compound, symmetry, theory, bulk modulus [GPa]
tetragonal GaYSi, "I-4m2, tetragonal", r2SCAN, 94
Bi2AcO4Cl, P4/mmm, r²SCAN+rVV10, 72